DFT results

a-Si19As15Sb12S54
functional: r2SCAN with HSE06's shift
remark: a learned potential made the glass; this method failed a lab check: Tauc gap, between like materials
calculated Tauc band gap: 1.93 eV

amorphous Sn79W13Ga8 oxide
functional: r2SCAN with HSE06's shift
remark: a learned potential made the glass
calculated Tauc band gap: 3.06 eV
refractive index n at λ = 633 nm: 2.034

amorphous 51HfO2–30SrO–19ZrO2 (mol%)
functional: r2SCAN with HSE06's shift
remark: a learned potential made the glass
calculated Tauc band gap: 5.33 eV
refractive index n at λ = 633 nm: 1.968

a-As30Ge11Te43S16
functional: r2SCAN with HSE06's shift
remark: a learned potential made the glass; this method failed a lab check: Tauc gap, between like materials
calculated Tauc band gap: 0.876 eV

amorphous 63.3TiO2–26.6La2O3–10.1HfO2 (mol%)
functional: r2SCAN with HSE06's shift
remark: a learned potential made the glass
calculated Tauc band gap: 4.48 eV
refractive index n at λ = 633 nm: 2.177

amorphous Si29Ge23S24Se24
functional: r2SCAN with HSE06's shift
remark: a learned potential made the glass; this method failed a lab check: Tauc gap, between like materials
calculated Tauc band gap: 1.46 eV

amorphous 56.1SiO2–23Al2O3–20.9B2O3 (mol%)
functional: r2SCAN with HSE06's shift
remark: a learned potential made the glass
calculated Tauc band gap: 6.86 eV
refractive index n at λ = 633 nm: 1.526

a-Ge27As15Se58
functional: r2SCAN with HSE06's shift
remark: a learned potential made the glass; this method failed a lab check: Tauc gap, between like materials
calculated Tauc band gap: 1.46 eV

amorphous 76.5ZrO2–12.3La2O3–11.1Y2O3 (mol%)
functional: r2SCAN with HSE06's shift
remark: a learned potential made the glass
calculated Tauc band gap: 5.13 eV
refractive index n at λ = 633 nm: 2.112

a-Al0.51Ba0.39Hf0.1O0.856N0.333
functional: r2SCAN with HSE06's shift
remark: a learned potential made the glass
calculated Tauc band gap: 3.73 eV
refractive index n at λ = 633 nm: 1.899

amorphous 70SiO2–30MgO (mol%)
functional: r2SCAN with HSE06's shift
remark: a learned potential made the glass
calculated Tauc band gap: 6.31 eV
refractive index n at λ = 633 nm: 1.542

amorphous 62.5Al2O3–16.1Li2O–21.4SiO2 (mol%)
functional: r2SCAN with HSE06's shift
remark: a learned potential made the glass
calculated Tauc band gap: 5.83 eV
refractive index n at λ = 633 nm: 1.617

a-Ga26Ge6Si6Se62
functional: r2SCAN with HSE06's shift
remark: a learned potential made the glass; this method failed a lab check: Tauc gap, between like materials
calculated Tauc band gap: 2.02 eV

amorphous Bi50Pb36Zr14 oxide
functional: r2SCAN with HSE06's shift
remark: a learned potential made the glass
calculated Tauc band gap: 2.95 eV
refractive index n at λ = 633 nm: 2.316

a-Ge40Te37Se23
functional: r2SCAN with HSE06's shift
remark: a learned potential made the glass; this method failed a lab check: Tauc gap, between like materials
calculated Tauc band gap: 0.591 eV

amorphous 87.6TiO2-12.4Ga2O3 (mol%)
functional: r2SCAN with HSE06's shift
remark: a learned potential made the glass
calculated Tauc band gap: 4.11 eV
refractive index n at λ = 633 nm: 2.286

amorphous 33.9TiO2–17Y2O3–29.2ZrO2–19.9SiO2 (mol%)
functional: r2SCAN with HSE06's shift
remark: a learned potential made the glass
calculated Tauc band gap: 4.55 eV
refractive index n at λ = 633 nm: 2.062

amorphous Si oxynitride with 39% N
functional: r2SCAN with HSE06's shift
remark: a learned potential made the glass
calculated Tauc band gap: 5.45 eV
refractive index n at λ = 633 nm: 1.711

amorphous 56Al2O3-28Sc2O3-16La2O3 (mol%)
functional: r2SCAN with HSE06's shift
remark: a learned potential made the glass
calculated Tauc band gap: 5.92 eV
refractive index n at λ = 633 nm: 1.870

amorphous 59SiO2–32ZnO–9GeO2 (mol%)
functional: r2SCAN with HSE06's shift
remark: a learned potential made the glass
calculated Tauc band gap: 4.53 eV
refractive index n at λ = 633 nm: 1.582

amorphous Hf68Zr21Ti11 oxide
functional: r2SCAN with HSE06's shift
remark: a learned potential made the glass
calculated Tauc band gap: 4.42 eV
refractive index n at λ = 633 nm: 2.139

amorphous 40.8Ta2O5–26.8SiO2–22.5TiO2–9.9HfO2 (mol%)
functional: r2SCAN with HSE06's shift
remark: a learned potential made the glass
calculated Tauc band gap: 4.52 eV
refractive index n at λ = 633 nm: 2.002

a-Hf0.53Si0.4Zr0.07O1.128N0.581
functional: r2SCAN with HSE06's shift
remark: a learned potential made the glass
calculated Tauc band gap: 3.85 eV
refractive index n at λ = 633 nm: 2.113

amorphous 62SiO2–38BaO (mol%)
functional: r2SCAN with HSE06's shift
remark: a learned potential made the glass
calculated Tauc band gap: 6.14 eV
refractive index n at λ = 633 nm: 1.635